DFT results

## Ni₅Co₆ (space group C2/m)
EAM (force field) results
elastic Debye temperature: 428.9 K

## W₂Mo₂SSe₇ (space group P3m1), iron substitutional on tungsten (site 2 of 2), 1-in-6 replacement
r²SCAN+rVV10 results
net spin moment of the cell: 2 μB
largest spin moment on one atom: 2.901 μB

## TaNb3As2P2 (space group C2), neutral As vacancy (site 2 of 2), 32-atom cell, from the pure elements
mBEEF results
remark: doubtful: it includes the strain energy of another functional's geometry
defect formation energy: 4.15 eV

## V₂Sn₃S₁₀ (space group C2/m)
r²SCAN+D3(BJ) results
mean spacing of the layers: 5.813 Å

## Y₂ZrInO (space group P4/mmm), neutral vacant zirconium site, relative to the pure elements, supercell of 30 atoms
PET-OMat-S (machine-learned potential) results
defect formation energy: 0.19 eV

## Rh₃CoGa₄ (space group P4/mmm)
DFT (r2SCAN) results
density of states within about 0.4 eV of the Fermi level: 0.300 states/eV per atom
spin polarisation near the Fermi level: 20.67 %
largest spin moment on one atom: 1.103 μB

## Au₃In₃Sn₂ (space group Pmm2)
WC results
density of states within about 0.2 eV of the Fermi level: 0.404 states/eV per atom

## RuAsO4 (space group I41md), neutral Ru vacancy, 24-atom cell
HSEsol results
remark: doubtful: the run may have ended in a false, metastable or unconverged electronic or spin state
density of states within about 0.4 eV of the Fermi level: 0.124 states/eV per atom

## Al4P3As (space group Amm2), neutral As vacancy, 32-atom cell
PBEsol+D3 results
remark: doubtful: the moment doesn't fit the electron count, so bands are partly filled on this k-mesh
net spin moment of the cell: 0.556 μB
largest spin moment on one atom: 0.118 μB

## Heusler VCo₂Ga(110) slab, 8.0 Å slab
DFT (r2SCAN) results
remark: doubtful
net moment: 0.26 μB per atom

## K₂AuBr₅ (space group I4mm)
LAK results
hole mass (harmonic mean over directions): 0.488 m_e

## ZnSnPAs (space group I2₁2₁2₁)
hybrid DFT (HSE06) results
energy of formation: -0.26 eV per atom

## BaNi₂Si(100) slab (space group Pmmn), 8.0 Å slab
DFT (PBEsol) results
remark: doubtful
density of states within about 0.2 eV of the Fermi level: 0.617 states/eV per atom

## chalcopyrite copper thiogallate, phosphorus substitutional on gallium, 1-in-8 replacement
DFT (r2SCAN) results
substitution energy: 3.41 eV

## Rb₃OI (space group Pm3̄m)
BLYP results
calculated widest gap near the Fermi level: 0.469 eV
calculated gap between filled and empty levels: 0.469 eV

## Sn₃Te₂S₂ (space group P1̄), bismuth substitutional on tellurium, 1-in-10 replacement
SOGGA results
density of states within about 0.4 eV of the Fermi level: 0.370 states/eV per atom